First-principles data

Crystal, Space group, System, Theory, Remark, Result
low-cristobalite SiO2 (101) facet terminated by single silanols at 4.9/nm², -, "N atom (in C12H31GaN3; bonded to 2 C and Ga; accepting an H bond from O) of reacted Ga(NEt2)3 (turned into C12H31GaN3 (with H from the slab, on O)), coverage 0.61 per nm²", HSE06 ΔSCF on r2SCAN+rVV10 geometries, not checked against measurements; other products may be lower, core-level N 1s binding-energy shift (relative to N bonded to 2 C and Ga in gaseous Ga(NEt2)3) 0.55 eV
uncoated θ-TaN(0001) whose outermost layer is Ta, -, "ordered monolayer of the thiol C18H38S (R-SH → RS* + ½ H2, R = octadecyl)", r2SCAN+rVV10 on rev-vdW-DF2 geometries, "not checked against measurements; the uncoated surface has a lower, rebuilt form; a small difference, which magnifies errors", energy change per molecule added on taking the packing density from 3.84 to 4.48 per nm² (negative if energy is released) -4.6 eV; energy change per molecule added on taking the packing density from 4.48 to 5.38 per nm² (negative if energy is released) -2.8 eV
gas-phase dissociation SbH(tBu)2⁻ → SbH(tBu) + tBu⁻, -, -, ωB97M-V//ωB97X-D3(BJ), not checked against measurements; the ion is at best metastable, energy change on dissociation at 0 K 1.74 eV
Ir in place of one Ti atom 0.6 Å below the Si/Ti-terminated C54-TiSi2(131) surface, -, axes a < b < c, RPBE on rescaled rev-vdW-DF2 geometries, the same calculation in rev-vdW-DF2 missed its lab check on pure metals, "substitution energy E_sub (Ir on the Ti site, elemental solid reference states) -0.31 eV; segregation energy E_seg with respect to the same type of site at a depth of 4.6 Å (negative if this site is favoured) -0.71 eV"
ScCl3(ads) on the mixed Sc–Si termination of ScSi(010) (unit cell edges c < a < b), -, -, rev-vdW-DF2, -, minimum adsorbate–surface Sc–Si distance 2.60 Å; minimum Sc-Sc bond length between adsorbate and surface 3.21 Å; minimum adsorbate–surface Cl–Sc distance 2.53 Å; longest Sc-Cl bond length in the adsorbate 2.46 Å
Ga-vacancy defect near the interface of a pseudomorphically strained Al0.25Ga0.75N epilayer on GaN(0001), -, "6.1 Å into the Al0.25Ga0.75N from interface 2, the N face, (000-1), of GaN against Al0.25Ga0.75N, at a site bonded to 4 N", HISS, one site in one model; the defect moves or rebonds away from this site; includes a wider rearrangement of the stack; not converged with the cell's size; the same calculation in HSE06 missed its lab check, "ε(+4/+3) − E_VBM, GaN 0.41 eV; ε(+3/0) − E_VBM, GaN 0.96 eV"
outward migration of chlorine at the aluminum-terminated θ-CuAl2(001) surface, -, "1.4 Cl atoms/nm², from its most stable site 2.15 to 5 Å deep to that up to 2.15 Å deep", rev-vdW-DF2 + harmonic transition-state theory, "not checked against measurements; metastable, as a structure with a displaced host atom lies lower", log10 k (k in s⁻¹) at 200 °C 5.9; log10 k (k in s⁻¹) at 300 °C 7.1; log10 k (k in s⁻¹) at 400 °C 7.9
B on W's site in amorphous WSi2, -, mean over sites, PBEsol on r2SCAN geometries, not checked against measurements; a learned potential made the glass; some hops differ from the host atom's; only 1 site gave a value; sites were chosen for an easy hop of the host's atom, "binding energy to a neighboring W vacancy (positive = attractive) 0.28 eV; vacancy-mechanism activation energy referenced to W self-diffusion, ΔE_m − E_b with E_b positive for attraction -0.82 eV"
4H-CSi, -, "carbon-site gallium, 4H polytype, hexagonal (h) C site, neutral, 1 unpaired electron, 1e20 defects/cm³", r2SCAN + T-matrix and Boltzmann transport, "this method missed its lab check; leaves out scattering by the defect's spin or reorientation; rough, as its electronic state depends on the k-points", average inverse relaxation time for phonon-defect scattering at 2 THz 2.4 ns⁻¹; average inverse relaxation time for phonon-defect scattering at 3 THz 22 ns⁻¹; average inverse relaxation time for phonon-defect scattering at 4 THz 270 ns⁻¹; average inverse relaxation time for phonon-defect scattering at 6 THz 230 ns⁻¹; average inverse relaxation time for phonon-defect scattering at 8 THz 200 ns⁻¹; average inverse relaxation time for phonon-defect scattering at 12 THz 140 ns⁻¹
"lone Mo adatom on the Si-alloyed Al(111) surface, with Si in 25% of top-layer sites", -, -, transition-state theory on RPBE with r2SCAN+rVV10's prefactor, "not checked against measurements; the adatom is metastable, as it's lower once it enters or rearranges the surface; the added element's arrangement is assumed; the prefactor is assumed, and may be tenfold off; only a scale, as the barrier is under 3 kT", "atomic exchange rate per path, adatom with surface atom, at 250 °C 1.2e+12 s⁻¹; atomic exchange rate per path, adatom with surface atom, at 400 °C 1.9e+12 s⁻¹"
cubic O3Sc2, Ia-3, "hydrogen at an interstitial site, net spin 0 μB at charge +1 and 1 μB at charge 0", DD-r2SCAN, one charge is never the lowest (negative U); one vibration describes it poorly; such values missed their lab check, dimensionless Huang–Rhys coupling constant S for the defect relaxing in charge state +1 from its charge 0 geometry 54; effective vibrational quantum ħΩ at charge +1 along the generalized coordinate Q between charge states +1 and 0 99 meV; effective vibrational quantum ħΩ at charge 0 along the generalized coordinate Q between charge states +1 and 0 69 meV
C-substituted rutile TiO2 (1 C_Ti per 16-f.u. cell), -, "stress-free, space group Cm, the ideal rutile cell's axes a ≤ b", DFT-LDA, "the same calculation in r2SCAN+rVV10 missed its lab check; the cell is polar, so this may be a frozen ferroelectric's response; undoped rutile TiO2 comes out much too soft", frequency of the a-polarised soft phonon 81 cm⁻¹; soft-mode wavenumber along b 86 cm⁻¹; soft-mode wavenumber along c 80 cm⁻¹; a-axis soft-mode contribution normalized to the a-axis ionic dielectric constant 0.40; b-axis soft-mode contribution normalized to the b-axis ionic dielectric constant 0.24; Δε_soft/ε_ion along c 0.39
Mo, Im-3m, "B-H interstitial pair, 108-site supercell, 1.91 Å apart, sharing 3 host neighbours, B beside 6 Mo, H beside 4 Mo", r2SCAN meta-GGA, not checked against measurements, E_b (positive if bound) -0.164 eV
am-Ga2O3, -, "Ga atom (bonded to 4 O; 3.74 Å from the defect) at interstitial H (charge -1; as H on metal; nearest metals Ga at 1.6 Å, Ga at 2.5 Å, Ga at 3.0 Å, Ga at 3.2 Å and Ga at 3.3 Å)", LAK on r2SCAN geometries, such values missed their lab check; a learned potential made the glass; usually not the lowest form at this charge; includes a lasting rearrangement of the glass, NQCC C_Q for Ga-71 -13.8 MHz
W diffusion along the Σ7(321)[-111] STGB in fcc Ir, -, -, r2SCAN meta-GGA, this method missed its lab check, energy of substitutional W above the most favourable W configuration there 0.00 eV; E(W_Ir + V_Ir pair) − E(most stable W state there) 1.35 eV
AlH2[CH3C(NCH3)2] adsorbed on Al/Ru-terminated RuAl(110), -, "Me-amd: N,N'-dimethylacetamidinate", rev-vdW-DF2, -, "ΔE_ZPE upon adsorption 0.01 eV; q_Bader(ads) 0.61 e; work-function difference between the surface with and without the adsorbate, one adsorbate per 1.01 nm² -1.40 eV; ω_max of the adsorbate (harmonic) 3055 cm⁻¹"